First-principles data

With DFT-r2SCAN, we obtain for Al11ZnLaO19 (#186) (at 600 K) a median free path (heat carriers) of 9.5 nm, a median speed (heat carriers) of 4.0 km/s and a median lifetime (heat carriers) of 2.1 ps. Calculations on CsW3Br3Cl4 (P-31c) (at 300 K) with r²SCAN+U+rVV10 yield a median free path (heat carriers) of 12 nm, a median speed (heat carriers) of 1.2 km/s and a median lifetime (heat carriers) of 8.6 ps.